Calculated properties

Crystal, Symmetry, System, Theory, Remark, Result
wurtzite ZnO with 16.7% Na and 16.7% Ga on the cation sublattice, -, "zero pressure, single Zn32Na8Ga8O48 SQS realization, lowest switching path found with all atoms free to move independently, 48 f.u.", HSE06 on r2SCAN+rVV10 geometries, not checked against measurements, barrier height for polarization switching 39.1 meV per formula unit
gaseous MnCp(CO)(PH3)⁺, -, "sextet, cation of: carbonyl(cyclopentadienyl)(phosphine)manganese", ωB97X-D3(BJ), a ground state's spin is unsure, ZPVE 3.212 eV
antipolar orthorhombic (Pbca) HfO2 with Sr on 3.12% of the cation sites and Ta on 6.25% of the cation sites, -, "stress-free, one quasi-random Hf29Ta2SrO64 cell", r2SCAN+rVV10, -, mean Bader charge on Ta atoms 3.04 e; mean Bader charge on Hf atoms 2.73 e; mean Bader charge on Sr atoms 1.59 e; mean Bader charge on O atoms -1.36 e
"Mg+Ta co-substituted GaN in the zinc blende structure (cation site fractions: Mg 8.33%, Ta 4.17%)", -, "zero pressure, one Ga42Mg4Ta2N48 SQS", HSE06 on r2SCAN+rVV10 geometries, not checked against measurements, energy relative to the wurtzite phase 59.9 meV per formula unit
bare Co(0001), -, "F atom (bonded to 3 Co of the surface) of the adsorbed product of the step WF6 → WF5* + F*, coverage 1.19 per nm²", RPBE ΔSCF on r2SCAN+rVV10 geometries, "its lab check passed, but had no case like this; the product may have lower forms", "F 1s binding energy (referenced to the Fermi level, calibrated to one measured line) 683.75 eV"
WCl5 adsorbed on low-cristobalite SiO2(101) with a surface F density of 4.9 nm⁻², -, "intact molecule, surface coverage 0.61 nm^-2", r2SCAN+rVV10, -, "distortion energy of the surface on adsorption 0.04 eV; adsorbate deformation energy 0.21 eV; interaction energy of adsorbate and substrate frozen in their adsorbed geometries -0.75 eV; E_ads,nl (nonlocal dispersion part of the adsorption energy) -0.38 eV; ΔZPE of adsorption 0.02 eV; ω_max of the adsorbate (harmonic) 422 cm^-1"
unsupported 6-cation-layer Hf0.5Zr0.5O2 (100) slab cleaved from the antipolar Pbca phase, -, "indexed using lattice parameters 10.0, 5.2 and 5.1 Å, alternating planes of hafnium and zirconium, uptake of 2 NH3 per 27 Å² cell on each face", HSE06 on r2SCAN+rVV10 geometries, not checked against measurements; the bare film is only metastable, ΔE_ads per NH3 vs. the bare slab (exothermic if negative) -1.022 eV
AlH3Cl* + NiCl* → AlH2Cl* + NiHCl* step on the (100) surface of NiAl with Al termination, -, -, harmonic transition-state theory on RPBE//rev-vdW-DF2, -, base-10 logarithm of the per-site forward rate constant in s⁻¹ at 200 °C and unit coverages 6.4; base-10 logarithm of the per-site forward rate constant in s⁻¹ at 300 °C and unit coverages 7.6; base-10 logarithm of the per-site forward rate constant in s⁻¹ at 400 °C and unit coverages 8.5; base-10 logarithm of the per-site reverse rate constant in s⁻¹ at 300 °C and unit coverages 5.9
W(110) with 0.9 I per nm² on its terrace, -, "etch step *W + *I → WI(g) (the W is an adatom, and takes I from the terrace), 1.13 nm² cell", RPBE//r2SCAN+rVV10, not checked against measurements; the open-shell product is less sure, net reaction energy after product desorption 6.42 eV; reaction energy of the product desorption step 6.27 eV
clean α-Al2O3(0001) surface, -, "F atom (bonded to Al of the surface) of reacted SF4 (split into F3S (on O) and F (on Al)), θ = 0.73 nm⁻²", HSE06 ΔSCF on r2SCAN+rVV10 geometries, not checked against measurements; other products may be lower, "F 1s core-electron binding-energy shift relative to molecular SF4 in the gas phase, F bound to S, mean over 4 atoms -4.52 eV"
"wurtzite CdS, space group P6₃mc (No. 186), doped with Al at 1.39% of the Cd sites (2.8×10^20 cm^-3)", -, "ordered neutral dopants, r2SCAN+rVV10 lattice parameters of the pristine host, spin-orbit coupling neglected", LAK on r2SCAN geometries, the same calculation in HSE06 missed its lab check, "electron optical mass parallel to c for the rigid-band host at equal carrier concentration 0.300 mₑ; optical effective mass perpendicular to the c axis (undoped host, rigid bands, same electron concentration) 0.325 mₑ"
polar orthorhombic (Pca21) HfO2 with Al on 3.12% of the cation sites and H on 1.56% of the anion sites, -, "stress-free, one quasi-random Hf31AlO63H cell, uniform polarization reversal with the polar and spacer layers swapping roles", DFT-PBEsol, the same calculation in r2SCAN+rVV10 missed its lab check; another path to the same state is lower; real films switch at far lower fields, "intrinsic coercive field from the maximum slope of the switching path, forward 16.4 MV/cm; backward intrinsic coercive field (maximum-slope estimate from the switching path) 14.1 MV/cm"
"three-step thermal ALD of Ir on the Ir(111) surface with sequential Ir(CH2CHCH2)(CO)3, HI and H2 exposures", -, "doses: 10 Pa for 2 s then 100 Pa for 10 s then 100 Pa for 10 s, with 5 s purges", a mean-field microkinetic model on r2SCAN+rVV10//rev-vdW-DF2 (worse than guessing on published processes), "this model missed its lab check; the model has no sink for the precursor's carbon, so any that stays limits growth; unlimited, CVD-like growth from an endless supply of gas, with solid C favoured", net Ir deposition per ALD cycle at 200 °C 110 atoms/nm²; net Ir deposition per ALD cycle at 400 °C 220 atoms/nm²
TaN (tantalum nitride), "P-6m2, no. 187", "(01-12) face, WC-type structure, 16.3 Å slab, cut between atomic planes 0.42 Å apart, with N outermost on one side and Ta on the other, reconstructed in a cell of 2.94 × 11.69 Å, on the side cut with N outermost, for the N atom 0.67 Å below the outermost atom", DFT-r2SCAN, r2SCAN probably overstates the clean faces' magnetism, net Bader charge -1.60 e; d_min(N-Ta) 2.092 Å; atomic magnetic moment 0.00 μ_B
the reaction SiH3Cl* → SiH3* + Cl* on Ni/Si-terminated NiSi(111) precovered with 6.9 Cl per nm², -, 1.16 nm² cell, harmonic transition-state theory on RPBE//rev-vdW-DF2, "the surface itself rearranges; the layer rearranges into a higher form than its reference, and a lower one may exist; DFT didn't follow the whole path; the reactant is unbound in this method, so this means little", "log10(k1/s⁻¹), forward step, T = 200 °C -13.9; log10(k1/s⁻¹), forward step, T = 300 °C -9.7; log10(k1/s⁻¹), forward step, T = 400 °C -6.8"
a bilayer of SnSSe (Se-Sn-S from the bottom) on HfSe2 in AbC AbC stacking, -, "sites lettered from the bottom, anions in capitals, strained to a common lattice", optB86b-vdW, not checked against measurements, ΔV (top vacuum − bottom vacuum) -362.7 mV; interlayer shear mode of rigid layers 15.5 cm^-1; rigid-layer breathing mode frequency 29.1 cm^-1
bare Al(111), -, "ordered monolayer of the phosphonic acid C4H11O3P (R-PO(OH)2 → RPO3H* + ½ H2, R = butyl), 4.84 molecules per nm², 1 per cell", rev-vdW-DF2, not checked against measurements, work function of the bare surface 4.30 eV
"amorphous mixed oxide of indium, gallium and zinc in the atomic proportions 3:1:2", -, "In atom (with a share of the trapped electrons; neighbours O at 2.16, 2.23, 2.27, 2.28 and 2.36 Å; nearest metal In at 3.05 Å; 1.74 Å from the defect) at an O vacancy with one H 2.0 Å away (charge -1; as H on metal; the missing O was bonded to 3 In; the metals nearest to the vacant site are In at 1.7 Å, In at 1.7 Å, In at 2.2 Å, Ga at 3.6 Å and Ga at 3.6 Å)", LAK ΔSCF on r2SCAN geometries, "not checked against measurements; a learned potential made the glass; metals trap two of the electrons, and in HSE06 such forms are almost never as stable as charge +1; without the cell's charged background, about 0.2 eV higher per unit of positive charge", In 3d core-level binding energy shift relative to the In average in the defect-free film -0.09 eV
"MeOH adsorbed on InP(100)-(2×2), ending in P dimers with one H each", -, "coverage 0.72 per nm², intact", r2SCAN+rVV10, -, minimum non-bonding separation of adsorbate O from surface In 2.85 Å; largest Δr(C–O) upon adsorption 0.011 Å; largest Δr(O–H) upon adsorption 0.006 Å; largest Δr(C–H) upon adsorption -0.003 Å
4H-polytype SiC(0001) otherwise covered by H, -, "reaction H(g) + Cl* → HCl(g) (abstraction by a radical) at a surface Si atom, H* on an Si next to the site, 0.98 nm² cell", transition-state theory on RPBE//r2SCAN+rVV10, r2SCAN+rVV10 missed its lab check on barriers, log10 of the reaction rate per free site in s⁻¹ from the gas at 1 Torr and 1100 °C 4.1; log10 of the reaction rate per free site in s⁻¹ from the gas at 1 Torr and 1350 °C 4.4; log10 of the reaction rate per free site in s⁻¹ from the gas at 1 Torr and 1600 °C 4.6
cubic gallium arsenide, -, "complex of antisite Ga on the As sublattice and the H interstitial, ground-state configuration in each charge state", DFT-r2SCAN, the spin is unsure, "lowest principal value of the elastic dipole tensor for q = +1, EF = E_VBM (positive = expansive) -1.9 eV; intermediate principal component of the defect elastic dipole in charge state +1, Fermi energy at the valence-band maximum, positive for a defect that expands the host 9.4 eV; highest elastic dipole principal value for the defect with charge +1, Fermi level at the top of the valence band (expansion positive) 10.2 eV"
HCHO* dissociation to HCO* + H* on CH3/Ru(0001) with 5.9 CH3 species/nm², -, supercell area of 1.02 nm², optB88-vdW//rev-vdW-DF2, the same calculation in rev-vdW-DF2 missed its lab check on clean surfaces' barriers, "activation barrier relative to the adsorbed reactant 0.14 eV; TS energy shift, covered minus clean surface, gas-referenced 0.05 eV"
fluorinated (-111) facet of m-HfO2 carrying 18.3 F per nm², -, "one impact of a neutral 5 eV O atom, along the normal, straight-in line passing 1.14 Å from F (z = +1.0 Å) and 1.30 Å from Hf (z = −0.5 Å), z from the top, slab at 0 K", PBEsol on r2SCAN geometries, "not checked against measurements; one trajectory, not a mean", "irreversible energy change: relaxed slab with the O and all ejecta at rest, over the untouched slab and the free projectile -1.96 eV"
amorphous ternary oxide containing indium and gallium in a mole ratio of 3 to 1, -, "O atom (bonded to 3 In; 2.33 Å from the defect) at interstitial H (charge -1; as H on metal; nearest metals Ga at 1.6 Å, In at 2.3 Å, In at 3.0 Å, Ga at 3.4 Å and In at 3.5 Å)", DFT-r2SCAN, "not checked against measurements; a learned potential made the glass; usually not the lowest form at this charge; includes a lasting rearrangement of the glass; without the cell's charged background, about 0.2 eV higher per unit of positive charge; with the core hole its sign may differ", initial-state ΔBE(O 1s) vs. the O mean in the defect-free film -0.10 eV; defect-induced initial-state shift in the O 1s binding energy of the same atom -0.16 eV
α-gallium nitride, -, "complex of a Mn-for-Ga substitution and a N vacancy, charge -1, spin 2, about C1 symmetry, nucleus: N with 4 Ga at 1.94 to 1.95 Å, 4.31 Å from the atom with the most spin", DFT-HSE06, may be spin-contaminated, p-projected spin magnetization within the atom's PAW sphere -0.018 electrons
"polar orthorhombic (space group No. 29) HfO2 with Sr on 3.12% of cation sites, compensating V_O on 1.56% and uncompensated V_O on 1.56% of O sites", -, "zero pressure, single Hf31SrO62 SQS realization, lowest switching path found with all atoms free to move independently, 32 f.u.", DFT (LDA), not checked against measurements; may be too high; a path that begins at a vacancy wasn't tried, barrier height for polarization switching 53.1 meV per formula unit
Pt diffusion along the coincidence interface of Rh(111) with Al-terminated α-Al2O3(0001), -, "surface cell ratio 3:1, misorientation 30°, ε1 = -2.2% and ε2 = -2.2% in Al2O3", DFT-PBEsol, the same calculation in r2SCAN missed its lab check; an idealized interface; the cell's two interfaces act on each other across the thin layer, diffusion barrier of the Pt_RhV_Rh pair along [-101] 1.73 eV; diffusion barrier of the Pt_RhV_Rh pair along [1-21] 1.73 eV
the product complex of the gas-phase ligand exchange Pt(CH2CHCH2)2 + GeH4 → PtH(CH2CHCH2) + GeH3CH2CHCH2, -, singlet, ωB97X-D3(BJ), -, S − S(separated reactants) at 298 K and 1 bar -135.2 J/(mol K); sum of Hirshfeld atomic charges Σq over the fragment from reactant 1 0.05 e
"ZrSSe/HfSe2 heterobilayer (ZrSSe on top, ordered Se-Zr-S from the bottom) at the midpoint between the AbC AbC and AbC BcA stackings", -, "stacking order: bottom → top, anions: uppercase, in-plane lattices: strained to match", DFT (LDA), "not checked against measurements; rough, as the gap is nearly or fully closed", stacking energy relative to AbC AbC 42.08 meV per unit cell; interlayer spacing d (between the facing atomic planes) 3.039 Å; ΔV (top vacuum − bottom vacuum) 21.3 mV
amorphous form of In2O3, -, "O atom (bonded to 4 In; 3.82 Å from the defect) at interstitial H (charge -1; as a hydroxyl; nearest metals In at 2.6 Å, In at 2.7 Å, In at 2.7 Å, In at 2.7 Å and In at 2.9 Å)", DFT-r2SCAN, "not checked against measurements; a learned potential made the glass; it may ionize in a larger cell; metals trap two of the electrons, and in HSE06 such forms are almost never as stable as charge +1; without the cell's charged background, about 0.2 eV higher per unit of positive charge; with the core hole its sign may differ", initial-state ΔBE(O 1s) vs. the O mean in the defect-free film -0.18 eV; defect-induced initial-state shift in the O 1s binding energy of the same atom 0.10 eV
tetragonal (P42/nmc) ZrO2, -, "clamped to the polar phase's (101) plane at -3% biaxial strain, in its own lowest orientation", DFT-r2SCAN, the same calculation in r2SCAN+rVV10 missed its lab check, energy relative to the polar orthorhombic Pca2_1 film 22.1 meV per formula unit
the aqueous cleavage of the Ge-O bond of GeH(GeH3)2-OH (a cluster model of germanium) by water, -, "3 further explicit waters, in pure water, associative path", PBE0-D3(BJ)/SMD//B3LYP-D4, this method missed its lab check; the change with temperature is unreliable, log10(k_Eyring/s⁻¹) per bond at 80 °C in pure water -3.0; log10(k_Eyring/s⁻¹) per bond at 160 °C in pure water -1.5